DFT results

compound, case, functional, remark, "binding energy of one atom to the rest of the adsorbed cluster, relative to an isolated adatom (positive if bound) [eV]"
"a 6-atom Mn cluster on bare Si(100), with buckled dimers (p(2×2))", "lowest form found, unreacted with the surface", r2SCAN+rVV10, this method missed its lab check; an atom lies within the surface; may include a change of the surface itself; the intact adatom is only metastable; the flat form isn't level, 0.40